Q: What does rVV10 give for ZrVS4 in P2/m?
A: The N(E) within ~0.2 eV of EF is 0.551 states/eV per atom, the spin polarization around the Fermi energy is 93.77 %, the GH is 26.18 GPa, the polycrystalline Young's modulus (Hill) is 64.92 GPa, the maximum site-projected spin moment is 1.028 μB and the Poisson's ratio from the Hill-averaged bulk and shear moduli is 0.240.

Task: estimate the r2SCAN+rVV10 result for trigonal W₂MoGeC₄ in P3m1, #156.
Answer: N(E) within ~0.2 eV of EF 0.477 states/eV per atom